SrTiO<sub>3</sub> (strontium titanate) in P4mm; PBE0; calculated band gap E<sub>g</sub>: 4.07 eV; vs experiment: SrTiO3 (perovskite, Pm-3m): band gap = 3.26 eV